elemental silicon, Zn(Si)-Zn(Si), charge +1, spin 1/2, about C2h symmetry, nucleus: Si with 4 Si at 2.35 to 2.36 Å, 5.9 Å from the atom with the most spin, mean of 4 alike | r2SCAN on HSE06 geometries (remark: probably depends on the cell's size; sensitive to the k-mesh) | net spin on the atom (in its Voronoi cell): 0.007 electrons